Calculations on ordered Rb0.5Li0.5Br (Immm) (+1.5% uniaxial strain along [100], other dimensions held) with r2SCAN yield a lowest optical phonon at the zone centre (negative if imaginary) of 26.82 cm⁻¹, a mean electronic relative permittivity of 2.585 and a long-wavelength refractive index (mean over directions) of 1.608.
With HSE06, we obtain for wurtsalt ZnZrN2 (+1.5% biaxial strain in the (0001) plane) a calculated band gap of 3.24 eV.
Calculations on Sc2PtPd (Fm-3m) with PBEsol (remark: without LO-TO splitting) yield a highest zone-center phonon of 251 cm-1.
With r2SCAN, we obtain for ordered AlP0.875As0.125 (R3m) a hole mass (harmonic mean over directions) of 0.436 m_e.
Calculations on Zr2AgGa (P4/mmm) with r2SCAN yield a volume of 19.1 Å³/atom.
Calculations on Ag4SiGeTe6 (Cm) with MACE-MPA-0 (machine-learned potential) yield a formation energy of -0.10 eV/atom.
With PBEsol, we obtain for Y6AlGaCN (F-43m) a formation energy of -0.78 eV/atom.
With PBEsol+SOC, we obtain for Fe3N2 (I4/mmm) (+1.5% uniaxial strain along [100], other dimensions held) (remark: not the ground state) a density of states within about 0.4 eV of the Fermi level of 1.171 states/eV per atom, a largest spin moment on one atom of 2.582 μB and a largest orbital moment on one atom, in size of 0.068 μB.
With rVV10, we obtain for Al2Se5 (C2/m) (-3% uniaxial strain along [010]) (remark: without LO-TO splitting) a highest zone-center phonon of 432 cm-1.
With MACE-MPA-0 (machine-learned potential), we obtain for ScInSSe (R3m) a shear modulus (Hill average) of 17.59 GPa, a Young's modulus (Hill average) of 43.91 GPa, an elastic constant C11 of 74.45 GPa, an elastic constant C12 of 22.05 GPa, an elastic constant C13 of 13.18 GPa and an elastic constant C33 of 35.64 GPa.
With PBEsol, we obtain for GaB3P4 (Cm) (remark: doubtful: the gap is so narrow that the bands may be inverted) an electron effective mass of 0.32 m_e.
With r2SCAN, we obtain for Hf2MnRh (P4/mmm) (-0.8% uniaxial strain along [110]) (remark: without LO-TO splitting) a highest zone-center phonon of 247 cm-1.
Calculations on AuInTe2 (R3m) with MACE-MPA-0 (machine-learned potential) yield an elastic constant C11 of 72.62 GPa, an elastic constant C12 of 49.10 GPa, an elastic constant C13 of 11.56 GPa, an elastic constant C33 of 32.50 GPa and an elastic constant C44 of -2.20 GPa.
With MS-B86bl, we obtain for CaAl3 (Fm-3m) a calculated band gap of 0.00 eV.
Calculations on Y2ScN2 (Cm) with HSE06 yield a formation energy of -1.48 eV/atom.
Calculations on Ta2Se (P4/nmm) (+1% biaxial strain in the (001) plane) with LDA yield a density of states within about 0.2 eV of the Fermi level of 0.541 states/eV per atom, an energy relative to the unstrained cell of 3.567 meV/atom and a mean in-plane stress, positive in tension of 3.656 GPa.
With DD-r2SCANH+SOC, we obtain for Sn2Nb2O7 (C2/m) a calculated smallest direct gap of 3.161 eV.
With HSE06, we obtain for Cd3S2Se (Immm) (at 0.5 GPa) a lattice constant a of 3.900 Å, a lattice constant b of 5.527 Å, a lattice constant c of 11.71 Å, a density of 6.319 g/cm³, a mean distance to the nearest neighbour of 2.718 Å and a shortest distance from Cd to its first shell of neighbours of 2.697 Å.
With LDA, we obtain for TiZrTaSe6 (P3m1) (-0.75% biaxial strain in the (0001) plane) a density of states within about 0.2 eV of the Fermi level of 0.414 states/eV per atom, an energy relative to the unstrained cell of 1.206 meV/atom and a mean in-plane stress, positive in tension of -1.105 GPa.
With PBEsol, we obtain for Ti4AuInC2 (P-6m2) a volume of 14.1 Å³/atom.
Calculations on VCu5 (Cmmm) with PBEsol+DMFT (remark: not the ground state) yield a largest lasting moment of a d shell in the paramagnet of 2.499 μB and a largest instantaneous moment of a d shell of 2.930 μB.
With HSE06+D3, we obtain for Br2ICl (C2/m) a volume of 37.0 Å³/atom.
Calculations on Li2CaMgBr6 (R3) with r2SCAN+D3(BJ) (remark: doubtful: it includes the strain energy of another functional's geometry) yield a formation energy of -2.06 eV/atom.
With r2SCAN, we obtain for CoCuAl2 (P4/mmm) a density of 6.092 g/cm³, a mean distance to the nearest neighbour of 2.500 Å, a lattice constant a of 4.104 Å, a lattice constant c of 2.856 Å and a mean distance from the Co site to its 12 nearest neighbours of 2.626 Å.